Calculated properties

- As vacancy close to the interface between Al2O3 and the As-terminated In0.5Ga0.5As(001) surface, 9.7 Å into the In0.5Ga0.5As from interface 1, the upper As-terminated (001) face of In0.5Ga0.5As against Al2O3, at a site bonded to 2 Ga + 2 In: hybrid DFT (HSE06) (remark: one site in one model; one charge is only metastable; the defect moves or rebonds away from this site; not converged with the cell's size; this method missed its lab check; includes rebonding) mass-weighted atomic displacement on charge capture or emission, ΔQ (-1/-3) 13.1 amu^½ Å
- conversion of adsorbed Co(CH2CHCH2)(CO)3 and adsorbed hydrogen into adsorbed Co(CO)3 and adsorbed CH3CHCH2 on Co/Si-terminated CoSi2(110): harmonic transition-state theory on r2SCAN+rVV10//rev-vdW-DF2 (remark: the same calculation in rev-vdW-DF2 missed its lab check on barriers; an adsorbed state has a lower form, perhaps behind a barrier; the path may rise further; only an estimate, as no saddle converged) log10(kf/s⁻¹) at 200 °C, per site at unit coverages 8.3, log10(kf/s⁻¹) at 300 °C, per site at unit coverages 8.9, log10(kf/s⁻¹) at 400 °C, per site at unit coverages 9.3
- zinc-blende GaP (F-43m), Mo-on-Ga substitution (MoGa), net spin 2 μB at charge +1 and 1 μB at charge 0: DD-r2SCAN (remark: such barriers missed their lab check, and real ones can be far lower) hole capture barrier from Marcus theory (initial charge state 0) 2.40 eV
- As2Se3 (C2/m), Gd on As's site, on the 4i site with 6 Se neighbours at a mean 2.68 Å: r2SCAN+rVV10 Bader charge of the Gd atom in charge state 0 1.81 e
- gas-phase reaction MoCp2 + C6H5OH → MoH(OC6H5)Cp2, second reactant: a molecular model of a phenolic hydroxyl; surface modeled: an oxidised carbon mask, or a resist: r2SCAN-D4//ωB97X-D3(BJ) (remark: not checked against measurements) ΔH‡(298 K) relative to separated reactants on the triplet surface 52.8 kJ mol⁻¹
- gaseous GaH2(NH3), name: amminedihydridogallium: G0W0@ωB97X-D3(BJ)//ωB97X-D3(BJ) (remark: not checked against measurements) ionization energy of occupied level 1, counted from the highest, degenerate levels grouped 6.6 eV, ionization energy of occupied level 2, counted from the highest, degenerate levels grouped 9.9 eV, ionization energy of occupied level 3, counted from the highest, degenerate levels grouped 10.4 eV, ionization energy of occupied level 4, counted from the highest, degenerate levels grouped 11.7 eV, ionization energy of occupied level 5, counted from the highest, degenerate levels grouped 12.1 eV, ionization energy of occupied level 6, counted from the highest, degenerate levels grouped 14.9 eV
- the aqueous reaction H2O2 + Si(OH)2(NHSiH3)2 → SiH3(NH2) + Si(OH)2(OOH)(NHSiH3), undissociated molecules at 1 mol/L in pure water, no explicit solvent: ωB97M-V/C-PCM//B3LYP-D4 (remark: checked against only a few measurements) free energy of reaction ΔGr (T = 25 °C) -18.4 kJ mol⁻¹
- amorphous In-Ga-Zn-O (In:Ga:Zn = 2:3:1), O atom (bonded to 1 In and 2 Ga; 3.07 Å from the defect) at an O vacancy (charge +2; the missing O was bonded to 3 In; nearest metals In at 2.2 Å, In at 2.4 Å, In at 2.7 Å, Ga at 2.8 Å and Zn at 3.3 Å): DFT (r2SCAN) (remark: not checked against measurements; a learned potential made the glass; without the cell's charged background, about 0.2 eV higher per unit of positive charge; with the core hole its sign may differ) initial-state O 1s core-level shift (CLS) from the mean O binding energy in the defect-free film 0.21 eV, defect-induced initial-state shift in the O 1s binding energy of the same atom 0.34 eV
- Rh-site Nb at the [1-10] symmetric tilt Σ3 (112) grain boundary in CsCl-type RhAl, substituting on the most compressed Rh site, one solute atom per 0.87 nm²: DFT (r2SCAN) (remark: not checked against measurements) solute binding energy relative to a substitutional site in bulk RhAl, negative if bound -0.06 eV
- SF6 on a suspended single layer of WS2, coverage 0.72 per nm², intact: r2SCAN+rVV10 (remark: not checked against measurements) adsorption energy (negative if bound) -0.22 eV
- amorphous In-Ga oxide (In:Ga = 1:5), O atom (bonded to 1 In and 2 Ga at 1.81 to 2.11 Å), defect-free, quenched sample 3: LAK on r2SCAN geometries (remark: such values missed their lab check; a learned potential made the glass) ¹⁷O NMR quadrupolar coupling parameter C_Q 4.71 MHz
- Ag diffusion along the coincidence interface of Cu(111) with β-Si3N4(0001), matched at 9:1 surface cells, rotated by 0°, Si3N4 strained by -0.3% and -0.3%: RPBE (remark: the same calculation in r2SCAN missed its lab check; an idealized interface; may depend on the cell's width) activation energy in the easiest direction minus the bulk value -0.16 eV, activation energy in the easiest direction minus the bulk value, plus the segregation energy -0.41 eV
- decomposition of SiCl4* to SiCl3* + Cl* on Ru/Si-terminated RuSi(110) in the CsCl structure type, preloaded with 12.3 O/nm², 0.97 nm² cell: harmonic transition-state theory on r2SCAN+rVV10//rev-vdW-DF2 (remark: the same calculation in rev-vdW-DF2 missed its lab check on clean surfaces' barriers; the layer has a lower arrangement that the search missed; the surface itself rearranges; counts from the reactant's rearranged layer; the search may have missed a lower arrangement of the layer; may include a further rebuilding of the surface; only an estimate, as no saddle converged; may be too fast, as any rise to the separated fragments isn't counted; DFT didn't follow the whole path) log10 of the reactive sticking coefficient at 300 °C, neglecting site blocking by the layer -17.8
- corundum-type Ga2O3, Co-on-Ga substitution (CoGa): hybrid DFT (HSE06) (remark: this method missed its lab check on levels) zero-phonon energy for electron capture at a centre of charge +1 3.47 eV, Franck-Condon shift dFC for capture of an electron by a center of charge +1 0.77 eV, mean phonon energy Eph for capture of an electron by the +1 charge state 73 meV, lower bound on the Huang–Rhys factor S for electron capture in charge state +1 10.5, classical ΔEb for nonradiative electron capture at charge +1 2.36 eV, PL peak position for radiative electron capture by the +1 charge state 2.70 eV
- diamond cubic Si (Fd-3m), substitutional Pt atom paired with a substitutional In atom (PtSi–InSi), net spin 1 μB at charge 0 and 0 μB at charge -1: hybrid DFT (HSE06) (remark: from an extrapolated curve; such barriers missed their lab check, and real ones can be far lower) ΔEb for electron capture, q = 0 (classical, from potential energy curves along the configuration coordinate) 0.11 eV
- ferroelectric LiNbO3, B-on-Nb substitution (BNb): hybrid DFT (HSE06) (remark: the host's gap is unsure) charge-state transition level (+3/−2) referenced to the VBM 2.00 eV, charge-state transition level (+3/−2) under the CBM 3.13 eV
- reaction MoH2Cp2(g) + 14 H2(g) → Mo(s) + 10 CH4(g): RPBE//rev-vdW-DF2 (remark: this method missed its lab check, putting depositions too far uphill) electronic contribution to the reaction energy -13.12 eV, reaction free energy at 200 °C with each gas at 1 bar -8.61 eV, reaction free energy at 300 °C with each gas at 1 bar -8.15 eV, reaction free energy at 400 °C with each gas at 1 bar -7.63 eV
- a bilayer of GaSe-type Ga2SSe (S-Ga-Ga-Se from the bottom) on HfS2 with its upper layer shifted 5/12 of the cell's long diagonal from AbC CbbC stacking, sites lettered from the bottom, anions in capitals, strained to a common lattice, AbC AccA is at 1/3: r2SCAN+rVV10 (remark: not checked against measurements) energy relative to AbC AccA stacking 8.91 meV per unit cell, interlayer spacing d (between the facing atomic planes) 3.167 angstrom, electrostatic potential jump from the vacuum below to the vacuum above 232.6 mV
- gas-phase dissociative electron attachment e⁻ + Zr(NMe2)3(OSiH3) → Zr(NMe2)3 + SiH3O⁻: B2GP-PLYP-D3(BJ)//ωB97X-D3(BJ) (remark: not checked against measurements) thermochemical threshold at 0 K 2.81 eV
- amorphous SiO2 surface model (OH coverage = 4.1 nm⁻²), band of the N-C stretch of CH3 bonded to N (mixed with the N-C stretch of CH2 bonded to C and N; one mode per cell) at the reacting site before the step O-H* + (O)2Hf(NEtMe)2* → (O)3Hf(NEtMe)* + HNEtMe (earlier: Hf(NEtMe)4 binds at O-H and loses NEtMe as HNEtMe, then the grafted group loses NEtMe as HNEtMe to another O-H), 1.5 nm² cell: DFT (PBEsol) (remark: one small patch, and a learned potential made the glass) mean bond length ⟨r⟩ of the stretching bonds 1.447 angstrom
- Al(C2H5)Cl2* → Al(C2H5)Cl* + Cl* step on the (101) face of Al/Cu-terminated θ-CuAl2: harmonic transition-state theory on r2SCAN+rVV10//rev-vdW-DF2 (remark: the same calculation in rev-vdW-DF2 missed its lab check on barriers) log10 of the forward rate constant in s⁻¹ at 200 °C 12.4, log10 of the forward rate constant in s⁻¹ at 300 °C 12.4, log10 of the forward rate constant in s⁻¹ at 400 °C 12.5, log10 of the reverse rate coefficient in s⁻¹ per surface site at 300 °C, for unit coverages of the reacting species 12.3, log10 of the reactive sticking coefficient at 300 °C 0.0
- (CH3)3CNH2 adsorbed on Ru(0001) precovered with 1.3 dmbd per nm², 1.59 nm² cell, dmbd: 2,3-dimethylbutadiene: optB88-vdW//rev-vdW-DF2 (remark: the same calculation in rev-vdW-DF2 missed its lab check on clean surfaces; the clean surface's cell may differ in width) weakening of adsorption relative to the clean surface (positive if weaker) 0.24 eV
- GaAs(110), outermost Ga atoms each bonded to one OH, outermost As atoms each bonded to one H, reaction O-H* + TiCl4 → O-TiCl3* + HCl (first ligand exchange), 1.35 nm² cell: RPBE//r2SCAN+rVV10 (remark: r2SCAN+rVV10 missed its lab check on barriers; a lower path may exist) activation barrier from the adsorbed state 0.52 eV, ETS relative to separated reactants 0.64 eV, Eb,rev referenced to the adsorbed products 0.72 eV, max(Ej − Ei) over all states i and later states j of the reaction path, including the desorbed state 0.64 eV
- Mo(110)/w-Al0.67Sc0.33N(0001)/Mo(110) capacitor in short circuit, 8 cation planes thick, ordered alloy with zigzag chains of the rarer cation, bcc Mo strained to fit the film, abrupt single-domain model, with Al in place of all the outermost cations at its top interface: PBEsol on r2SCAN+rVV10 geometries (remark: not checked against measurements; such voltages were far off in lab checks, mostly with the wrong sign) internal bias voltage at zero displacement field (top minus bottom electron barrier height) -0.03 V
- H2* → 2 H* on Si-terminated Mo3Si(110) with 8.9 Cl atoms per nm² preadsorbed, 1.35 nm² cell: r2SCAN+rVV10//rev-vdW-DF2 (remark: the same calculation in rev-vdW-DF2 missed its lab check on clean surfaces' barriers; the saddle has no imaginary mode on a rigid slab; the saddle is mainly another motion than the bond's breaking) transition-state energy relative to the adsorbed reactant 0.45 eV, activation barrier for the back reaction starting from separately adsorbed products 1.17 eV, transition-state level on the energy profile, with the gas-phase reactant as zero 0.41 eV
- HfO2 (Pca21), Ti on Hf's site next to interstitial H, charge -2, C1 symmetry: PBEsol at r2SCAN's lattice mean H–Hf distance (defect H to 2 Hf neighbours) 1.966 angstrom
- beta-Si3N4 (P6_3/m), Tc-on-Si substitution (TcSi), charge +2, spin 1/2, about Cs symmetry, nucleus: Si with 4 N at 1.71 to 1.79 Å, 3.16 Å from the atom with the most spin: r2SCAN on HSE06 geometries Voronoi spin population of the atom 0.006 electrons
- HfZrO4 (Cmmm), Rh-on-Hf substitution (RhHf): r2SCAN with HSE06 band edges (remark: less sure for a partly filled d or f shell; the host's gap may be too narrow) charge-state transition level (−1/−2) referenced to the VBM 3.89 eV, charge-state transition level (−1/−2) under the CBM 1.41 eV, charge-state transition level (−2/−3) referenced to the VBM 4.23 eV, charge-state transition level (−2/−3) under the CBM 1.07 eV
- P42/nmc tetragonal Hf0.25Zr0.75O2, Y on 6.25% of cation sites, compensating O vacancies on 1.56% of O sites, stress-free, one quasi-random Zr23Hf7Y2O63 cell: r2SCAN+rVV10 minimum pseudocubic lattice parameter 5.089 angstrom, intermediate pseudo-cubic cell parameter 5.096 angstrom, longest pseudocubic lattice parameter 5.176 angstrom
- ligand exchange Ti(N(CH3)2)4 + SiH(CH3)3 → TiH(N(CH3)2)3 + Si(CH3)3(N(CH3)2) in the gas phase: r2SCAN-D4//ωB97X-D3(BJ) (remark: not checked against measurements) H(products) − H(reactants) at 298 K 46.7 kJ mol⁻¹
- EtOH adsorbed on bare TiC(100), coverage 0.82 per nm², intact: r2SCAN+rVV10 surface deformation energy 0.07 eV, deformation energy of the adsorbate 0.02 eV, interaction energy of the strained adsorbate and surface in the distortion/interaction analysis -0.96 eV, non-local van der Waals contribution to the adsorption energy -0.23 eV
- rock salt AlN with Be on 25% of the cation sites and Si on 25% of the cation sites, stress-free, one quasi-random Al24Be12Si12N48 cell: r2SCAN+rVV10 effective CN of Al 5.9, d_mean(Al), bond length 1.993 angstrom, effective CN of Si 5.7, d_mean(Si), bond length 1.895 angstrom, effective CN of Be 3.3, d_mean(Be), bond length 1.768 angstrom